At the DFT-PBE level, a free-standing 2D crystal of antimony(III) sulfide (Sb₂S₃) shows an IP of 5.89 eV.

At the PBE+D3(BJ) level, a sheet of Cd2SbI (remark: doubtful) shows an IP of 4.04 eV.

At the HSE03 level, a sheet of SnSe (on the lattice of GeSe) shows an IP of 4.31 eV.

According to WC, a free-standing 2D crystal of cadmium(II) iodide (CdI₂) (both in-plane lattice constants changed by +0.75%) has an IP of 6.32 eV.

At the DFT-PBEsol level, a free-standing 2D crystal of ordered W₀.₅Mo₀.₅O₃ (uniaxially strained by +2.4% along a shortest lattice vector) (remark: doubtful) shows an IP of 8.05 eV.

At the DFT-PBE level, a free-standing 2D crystal of chromium sulfur bromide (CrSBr) shows an IP of 5.89 eV.

At the DFT-PBE level, a sheet of Li3InGa2S6 shows an IP of 6.93 eV.

At the r²SCAN0 level, a sheet of MnBr2 (+0.5% biaxial strain in its plane) shows an IP of 8.08 eV.

According to DFT-PBE, a sheet of MoSSe (+1% biaxial strain in its plane) (remark: doubtful) has an IP of 5.97 eV.

At the DFT-PBEsol level, a sheet of AlGa5Se6 (-1.5% biaxial strain in its plane) (remark: doubtful) shows an IP of 5.86 eV.

At the DFT-PBEsol level, a free-standing 2D crystal of ZrSSe (in the PtSSe lattice) shows an IP of 5.60 eV.

According to DFT-PBEsol, a free-standing 2D crystal of MgAl₂Se₄ has an IP of 4.92 eV.

According to rSCAN, a free-standing 2D crystal of WPCl (both in-plane lattice constants changed by +4%) (remark: doubtful) has an IP of 6.31 eV.

According to DFT (r2SCAN), a free-standing 2D crystal of Bi₅SbSeTe₈ (both in-plane lattice constants changed by -1%) has an IP of 5.39 eV.

At the HSE06@PBE level, a free-standing 2D crystal of ordered GeS₀.₅Se₀.₅ (both in-plane lattice constants changed by -1%) shows an IP of 4.89 eV.

According to DFT (r2SCAN), a sheet of FeAu2SiS4 has an IP of 5.21 eV.

According to DFT (r2SCAN), a free-standing 2D crystal of boron nitride (BN) (both in-plane lattice constants changed by +1%) has an IP of 6.07 eV.

At the rSCAN level, a free-standing 2D crystal of GeInSbTe₄ (remark: doubtful) shows an IP of 5.39 eV.

At the DFT-PBE level, a free-standing 2D crystal of ZrSnS₄ shows an IP of 6.58 eV.

At the optB88-vdW level, a free-standing 2D crystal of ordered W₀.₅Mo₀.₅Se₂ (in the WMoS₄ lattice) shows an IP of 5.22 eV.

At the DFT-PBEsol level, a free-standing 2D crystal of Bi₂SSeTe (remark: doubtful) shows an IP of 5.92 eV.

At the r²SCAN+D3(BJ)-ATM+SOC level, a free-standing 2D crystal of ordered W₀.₅Mo₀.₅SSe (remark: doubtful) shows an IP of 5.37 eV.

At the DFT-PBEsol level, a sheet of GeBrI (+0.5% biaxial strain in its plane) (remark: doubtful) shows an IP of 6.33 eV.

At the WC level, a free-standing 2D crystal of PbSnO₂ (both in-plane lattice constants changed by +2%) (remark: doubtful) shows an IP of 5.55 eV.